With DFT (PBE), we obtain for tetragonal Sc₂CN (P4/mmm) a ρ of 3.951 g/cm³, a mean nearest-neighbor separation of 2.298 angstrom, an a of 3.256 angstrom, a lattice parameter c of 4.597 angstrom and an average Sc-site bond length (6 nearest neighbors) of 2.301 angstrom. With DFT (r2SCAN), we obtain for orthorhombic VWSi₄ (Cmmm) (uniaxial strain ∥ [100]: +1%, transverse dimensions constant) a mean nearest-neighbor separation of 2.568 angstrom, a distance from vanadium to the closest atom in its first coordination shell of 2.575 angstrom and a distance from V to its farthest first-shell neighbor of 2.616 angstrom.